Sn₃Se₂Te (space group I4/mmm); PET-OMat-S (machine-learned potential); mean atomic volume 29.6 Å³/atom
Sn₂S₃Se (space group P2₁/m), biaxial ε∥ = -0.75%, (001) plane; PBE+D3(BJ); mean atomic volume 23.1 Å³/atom